First-principles data

PBE+D3(BJ) predicts that ordered In₁.₅Al₁.₅N₂As in P3m1 has a formation energy of -0.49 eV per atom. SevenNet-l3i5 (machine-learned potential) predicts that SiGeP₂O in P2₁ has a formation energy of -0.59 eV per atom. DFT-PBEsol gives ordered HgS₀.₅Se₀.₅ in P-4m2 a formation energy of -0.18 eV per atom. DFT-PBEsol predicts that Pb2CdSn2Te5 in P4mm has a formation energy of -0.15 eV per atom. DFT-r2SCAN predicts that SnSrHf₂O₆ in Amm2 has a formation energy of -3.13 eV per atom. PET-OMAD-S (machine-learned potential) predicts that CaAl₂ in I4/mmm has a formation energy of -0.12 eV per atom. In the lab, CaAl2 (Fd-3m) shows a formation enthalpy of -100 kJ/mol. r2SCAN+rVV10 gives MoSn₂Te₆ in C2/m (remark: doubtful: it includes the strain energy of another functional's geometry) a formation energy of -0.11 eV per atom. TPSS predicts that YScIn₂N₄ in Pmmm (remark: doubtful: it includes the strain energy of another functional's geometry) has a formation energy of -0.80 eV per atom.